First-principles data

When La4AsO4I (Cmmm) is calculated with the study of doping limits (r2SCAN+rVV10, against HSE06's band edges), the p-type doping limit above the valence-band top is 0.72 eV and the n-type doping limit below the conduction-band bottom is 0.47 eV. When RbLaSe2 (R-3m) is calculated with the study of doping limits (r2SCAN+rVV10, against HSE06's band edges), the p-type doping limit above the valence-band top is 0.40 eV and the n-type doping limit below the conduction-band bottom is -0.36 eV. When Zn2GaSe3Br (P1) is calculated with the study of doping limits (r2SCAN, against HSE06's band edges), the p-type doping limit above the valence-band top is 0.83 eV, the n-type doping limit below the conduction-band bottom is 0.88 eV and the lower doping limit is 0.83 eV. We ran the study of doping limits (r2SCAN, against HSE06's band edges) on sulvanite-type Cu3TaSe4 (P-43m) and found that its p-type doping limit above the valence-band top is -0.52 eV and its n-type doping limit below the conduction-band bottom is 0.72 eV. We ran the study of doping limits (r2SCAN, against HSE06's band edges) on chalcopyrite MgSiAs2 and found that its p-type doping limit above the valence-band top is 0.02 eV and its n-type doping limit below the conduction-band bottom is 0.07 eV. We ran the study of doping limits (r2SCAN+rVV10, against HSE06's band edges) on BaScInSe4 (Pnma) and found that its p-type doping limit above the valence-band top is 0.11 eV and its n-type doping limit below the conduction-band bottom is 0.25 eV. When K2ZnO2 (Ibam) is calculated with the study of doping limits (r2SCAN, against HSE06's band edges), the p-type doping limit above the valence-band top is 0.07 eV and the n-type doping limit below the conduction-band bottom is 0.58 eV. When sulvanite Cu3NbSe4 is calculated with the study of doping limits (r2SCAN+rVV10, against HSE06's band edges), the p-type doping limit above the valence-band top is -0.26 eV, the n-type doping limit below the conduction-band bottom is 0.40 eV and the lower doping limit is -0.26 eV. We ran the study of doping limits (r2SCAN, against HSE06's band edges) on Li3Cu5Ge4O12 (P2/m) and found that its p-type doping limit above the valence-band top is 0.54 eV and its n-type doping limit below the conduction-band bottom is 1.47 eV. When B2AsP (I-42d) is calculated with the study of doping limits (r2SCAN+rVV10, against HSE06's band edges), the p-type doping limit above the valence-band top is -0.94 eV and the n-type doping limit below the conduction-band bottom is -0.30 eV. We ran the study of doping limits (r2SCAN, against HSE06's band edges) on rock-salt CsH (Fm-3m) and found that its p-type doping limit above the valence-band top is 1.97 eV and its n-type doping limit below the conduction-band bottom is -0.25 eV. We ran the study of doping limits (r2SCAN, against HSE06's band edges) on Sr3BN3 (P4/mmm) and found that its p-type doping limit above the valence-band top is -0.12 eV and its n-type doping limit below the conduction-band bottom is -0.57 eV.